{"formula": "Sn2Pb3Se4Te", "sg": "I4mm", "case": "neutral Te-on-Pb antisite (Te_{Pb}) (next to 2 Se and 4 Te), calculated in a cell of 30 atoms", "xc": "LDA", "mean radial shift ⟨Δr⟩ of the defect's first neighbours (negative if inward) [angstrom]": 0.009, "largest displacement of a host atom [angstrom]": 0.132}
{"formula": "YScInN3", "sg": "I4mm", "case": "(110) surface plane, 7.1 Å thin film", "xc": "GGA-PBE", "surface formation energy [J/m2]": 0.85}
{"formula": "MgIn2HfO6", "sg": "P-3m1", "case": "(11-20) surface plane, 3.5 Å thin film", "xc": "r²SCAN", "surface formation energy [J/m2]": 0.67}
{"formula": "B2 ZrRu", "sg": "Pm-3m", "case": "(110) surface plane, 18.3 Å thin film", "xc": "LDA", "electron work function [eV]": 4.43}
{"formula": "LiTaO3", "sg": "Cmcm", "case": "(100) surface, 9.9 Å film", "xc": "GGA-PBEsol", "ionization energy [eV]": 7.67}
{"formula": "scheelite ZrGeO4", "case": "(001) surface plane, 7.9 Å thin film", "xc": "HSE06@PBE", "computed direct band gap [eV]": 5.936}
{"formula": "AuTlI4", "sg": "P2_1/c", "case": "two-dimensional crystal, 2L", "xc": "rev-vdW-DF2", "average nearest-neighbor distance [angstrom]": 2.809, "height difference Δz between the highest and lowest atoms [angstrom]": 10.30, "average spacing between adjacent layers [angstrom]": 6.470}
{"formula": "In2GaAsSb2", "sg": "Pm", "case": "neutral In-on-As antisite (next to 2 Ga and 2 In), 24-atom cell", "xc": "GGA-PBE", "mean radial shift ⟨Δr⟩ of the defect's first neighbours (negative if inward) [angstrom]": 0.101, "largest displacement of a host atom [angstrom]": 0.141}
{"formula": "Ti3Pb", "sg": "P6_3/mmc", "xc": "GGA-PBEsol", "formation enthalpy [eV per atom]": -0.12}
{"formula": "Cu3Ge", "sg": "P-6m2", "case": "neutral Cu vacancy (V_{Cu}) (next to 12 Cu), calculated in a cell of 36 atoms", "xc": "GGA-PBEsol", "remark": "doubtful", "electronic DOS in a window of about ±0.4 eV centered on the Fermi energy [states/eV per atom]": 0.280}
{"formula": "zinc-blende MgSe", "sg": "F-43m", "xc": "HSE06@PBE", "computed direct band gap [eV]": 3.562, "measured": "band gap = 4.05 eV (zinc blende, 300 K)"}
{"formula": "ordered W0.5Mo0.5Se2", "sg": "Pmmn", "case": "two-dimensional crystal, 1 monolayer", "xc": "LDA", "electron effective mass m* [m₀]": 0.56}
{"formula": "L12 MgAg3", "case": "(111) surface plane, 4.7 Å thin film", "xc": "GGA-PBEsol", "surface formation energy [J/m2]": 0.95}
{"formula": "ordered Sc0.8Al0.2N", "sg": "Immm", "xc": "HSEsol", "computed direct band gap [eV]": 1.771}
{"formula": "Fe2PtNi", "sg": "Pmmm", "xc": "EAM (force field)", "incompressibility [GPa]": 167}
{"formula": "SnPb5S4Se2", "sg": "Cmmm", "xc": "GGA-PBEsol", "shear sound speed (polycrystalline) [km s⁻¹]": 2.010, "Debye temperature Θ_D from the average sound velocity [K]": 224.3}